First-principles data

Compound, Space group, Case, Theory, Remark, Result
NbWMo2S8, P-6m2, -, PBE+D3(BJ), -, average DOS within approximately ±0.4 eV of the Fermi level 0.194 states/eV per atom
CHf₂N₃Zr₂, P3̄m1, -, MACE-MPA-0 (machine-learned potential), -, G_VRH 140.0 GPa; modulus of elasticity (Hill average) 353.5 GPa; C11 474.6 GPa; C12 150.6 GPa; C13 119.3 GPa; C33 503.2 GPa
Sn2Re2AsS7, P3m1, close pair, PET-OMat-S (machine-learned potential), doubtful: it includes the strain energy of another functional's geometry, energy change ΔE on forming the pair from isolated defects 0.197 eV
PbSn2SSe2, P3m1, "In substituting for Pb, 1 in 4", PET-OMat-S (machine-learned potential), -, ΔE_sub 0.3 eV
Pb₇S₂Te₅, C2/m, -, HSE06, -, calculated largest energy gap near the Fermi level 0.765 eV; calculated E_LUMO − E_HOMO 0.765 eV
CsP₂S₆Tl(100), Imm2, thickness t = 14.2 Å, PBEsol, -, surface energy γ 0.1 J/m^2
Ru2GeSi, P21, "(100) surface, 14.4 Å film", PBE, -, E_vac − E_F 4.6 eV
Al₂AsP, P4̄m2, "nitrogen dopant on a phosphorus site, sublattice concentration 1/8", SevenNet-0 (machine-learned potential), -, ΔE_sub 0.2 eV